Computed values

r²SCAN+rVV10 run on ScF3(100) at its fivefold site, top Sc atom (originally bonded to 5 F) carrying 2 CO, 1.62 nm² cell (remark: a state may be metastable) finished: atoms-in-molecules (AIM) Bader charge of Sc = 2.26 e, net Bader charge of all ligands = 0.05 e, outward shift of the Sc atom = -0.05 angstrom, bond length from the Sc atom to its nearest bonded surface atom = 1.99 angstrom, number of remaining Sc–surface bonds = 5
r2SCAN meta-GGA run on bixbyite In₂O₃ (Ia3̄), Sc_In, Wyckoff position 24d, coordinated by 6 O at an average distance of 2.19 Å (remark: this charge state isn't settled) finished: Q_Bader(Sc), q = +2 = 2.09 e
r²SCAN+rVV10 run on zinc-blende InAs (F-43m), Sc on In's site finished: Q_Bader(Sc), q = 0 = 1.69 e